α-cristobalite SiO₂(101) slab bearing 4.9 single silanols (≡Si-OH) per square nanometer of surface, band of the Si-O stretch of OH bonded to Si (mixed with the bend of OH bonded to Si; the lower in wavenumber of 2 such; 2 modes per cell) at the reacting site after the step O-SiH2I* + H2O → O-SiH2(OH)* + HI (earlier: SiH2I2 binds at O-H and loses I as HI), computational cell 1.6 nm² in area; r2SCAN+rVV10 (remark: such values missed their lab check in r2SCAN+rVV10; the product may have lower forms); intensity-weighted average harmonic wavenumber: 889 cm⁻¹
m-HfO₂, defect pair of a S substitutional on O and a Ta substitutional on Hf, most favourable atomic arrangement for each defect charge; DFT-r2SCAN (remark: not checked against measurements); acceptor level (0/1-) above Ev: 4.07 eV; rate of change with pressure of ET − EV for the (0/-1) level: 18 meV/GPa; pressure coefficient of the depth of the (0/-1) charge transition level below the conduction band edge: -13 meV/GPa